formula  system  method  remark  result
amorphous 2:1:2 indium-gallium-zinc oxide  O atom (bonded to 2 In and 2 Zn; 3.76 Å from the defect) at an O vacancy holding one H (charge -1; as H on metal; the missing O was bonded to 1 In, 1 Ga and 2 Zn; nearest metals Ga at 1.5 Å, In at 1.9 Å, Zn at 2.2 Å, In at 3.0 Å and In at 3.6 Å)  LAK on r²SCAN geometries  such values missed their lab check; a learned potential made the glass; metals trap two of the electrons, and in HSE06 such forms are almost never as stable as charge +1  nuclear quadrupole coupling constant C_Q of ¹⁷O -1.77 MHz
benzotriazole adsorbed on bare α-Al2O3(0001)  coverage 0.73 per nm², intact  ωB97M-V//r²SCAN+rVV10  -  energy of adsorption, negative when adsorption is favorable -1.96 eV